First-principles data

Formula & Space group & Functional & Calculated band gap [eV] \\
\hline
Ag$_2$HgSiSe$_2$S$_2$ & C2 & DFT-HSE06 & 1.26 \\
MgPd$_3$Au$_2$ & P$\bar{6}$2m & DFT-HSE06 & 0.00 \\
Cu2NiSn & P4/mmm & DFT-r2SCAN & 0.00 \\
RbKZrBr$_6$ & P$\bar{3}$1c & r²SCAN+rVV10 & 3.29 \\